Computed values

F on O's site in amorphous InGaZnO4 of low density (4.75 g/cm³), at an O site originally bonded to Ga at 1.83 Å, Zn at 2.00 Å, In at 2.06 Å
functional: DD-PBE0
remark: a learned potential made the glass; not checked against measurements; one site in one model; includes a lasting rearrangement of the glass
transition level (+1/−1) below Ec: 0.50 eV